PET-OMat-S (machine-learned potential) gives rhombohedral W₂Ti₃Hf₂N₇ in No. 160 (remark: without LO-TO splitting) a highest-frequency Γ mode without LO–TO splitting of 560 1/cm.
HSE06 gives tetragonal RuNi₃Al₄ in No. 123 (remark: without LO-TO splitting) a highest-frequency Γ mode without LO–TO splitting of 428 1/cm.
PET-OMat-S (machine-learned potential) gives orthorhombic Fe₃Se₂ in No. 63 (remark: without LO-TO splitting) a highest-frequency Γ mode without LO–TO splitting of 236 1/cm.
PET-OMat-S+D3(BJ) (machine-learned potential) predicts that C26H10N4 in P-1 (at 2 GPa) (remark: without LO-TO splitting) has a highest-frequency Γ mode without LO–TO splitting of 3170 1/cm.
PBEsol gives orthorhombic LaYNi₄Si₄ in No. 65 (remark: without LO-TO splitting) a highest-frequency Γ mode without LO–TO splitting of 363 1/cm.
PBEsol predicts that trigonal Zr₃TaIn₂C₂ in No. 156 (remark: without LO-TO splitting) has a highest-frequency Γ mode without LO–TO splitting of 614 1/cm.
MACE-MPA-0 (machine-learned potential) predicts that Co2CuAl4 in R-3m (remark: without LO-TO splitting) has a highest-frequency Γ mode without LO–TO splitting of 336 1/cm.
PBEsol gives monoclinic LaCN₂Cl in No. 11 (remark: without LO-TO splitting) a highest-frequency Γ mode without LO–TO splitting of 2068 1/cm.
PET-OMat-S (machine-learned potential) gives AlB2-type chromium diboride (+1.5% (0001) biaxial strain) (remark: without LO-TO splitting) a highest-frequency Γ mode without LO–TO splitting of 844 1/cm.
HSE06 gives Zn2CdSe3 in Cmc21 (remark: without LO-TO splitting) a highest-frequency Γ mode without LO–TO splitting of 213 1/cm.
MACE-MPA-0 (machine-learned potential) gives tetragonal ZrPdGe₂ in No. 129 (remark: without LO-TO splitting) a highest-frequency Γ mode without LO–TO splitting of 230 1/cm.
PBEsol gives tetragonal SrMg₆Al₂ in No. 123 (remark: without LO-TO splitting) a highest-frequency Γ mode without LO–TO splitting of 324 1/cm.